Calculated properties

## Al<sub>2</sub>AsP in P3m1, No. 156, +1.5% uniaxial strain along [11-20]
r2SCAN results
static ε<sub>r</sub>: 9.9

## wurtzite GaAs in P63mc
PBE+D3 results
enthalpy of formation: -0.37 eV per atom
expt.: GaAs (F-43m): formation enthalpy -17 kcal/mol (298 K)

## Sn2Si3Ge5 in I-4m2, -2.4% biaxial strain in the (001) plane
PBEsol results
remark: doubtful
ΔE vs. the undeformed cell: 11.09 meV/atom

## AgCoMo<sub>6</sub> in Pm-3, No. 200, -0.8% biaxial strain in the (001) plane
SevenNet-l3i5 (machine-learned potential) results
ΔE vs. the undeformed cell: 2.713 meV/atom
average of the two in-plane principal stresses (tension taken as positive): -3.593 GPa

## cadmoselite (cadmium selenide), +3% uniaxial strain along [0001]
MACE-MPA-0 (machine-learned potential) results
remark: without LO-TO splitting
maximum zone-center phonon frequency (no LO-TO splitting): 157 cm^-1

## zirconium titanate (ZrTiO<sub>4</sub>) in F-43m, No. 216, on the lattice of GeTiO4
PBEsol results
remark: doubtful
average nearest-neighbor distance: 1.722 Å

## cuprous iodide (CuI) in P3m1, No. 156, +1% biaxial strain in the (0001) plane
GLLB-SC results
electron effective mass: 0.23 m0
expt.: unstrained CuI (F-43m): electron mass 0.33 m_e

## anti-Ruddlesden-Popper Ca<sub>4</sub>OSb<sub>2</sub>
r2SCAN results
wavenumber of the lowest-lying optical phonon at the Brillouin zone centre (negative if imaginary): 79.51 cm^-1

## B<sub>2</sub>Dy<sub>2</sub>Ir<sub>5</sub>Mn in P4/mbm, No. 127
PBE results
enthalpy of formation: -0.65 eV per atom

## GeHfS<sub>8</sub>SiZr in I-4, No. 82
MACE-MPA-0 (machine-learned potential) results
remark: without LO-TO splitting
maximum zone-center phonon frequency (no LO-TO splitting): 390 cm^-1

## GeSi<sub>11</sub> in P-4m2, No. 115, +3.6% biaxial strain in the (001) plane
LDA results
atomic volume: 20.6 Å3/atom

## Ca<sub>2</sub>H<sub>6</sub>Ru in Fm-3m, No. 225
MACE-MPA-0 (machine-learned potential) results
atomic volume: 10.5 Å3/atom